Within RPA@r2SCAN, Nb$_2$CN in Imm2 is found to have an energy of mixing from NbN and NbC in the P-6m2 structure of -26.24 meV/atom.